r2SCAN run on Mg2CdZnSeS3 in No. 8 finished: static permittivity = 7.8
PBEsol run on bismuth stannate (Bi2Sn2O7) in No. 12, at 12 gigapascals finished: static permittivity = 42.8
r2SCAN run on NaO2Cl in C2/c, -0.5% uniaxial strain along [001] finished: static permittivity = 4.5
PBEsol run on CdSc4P4S in R3m finished: static permittivity = 12.5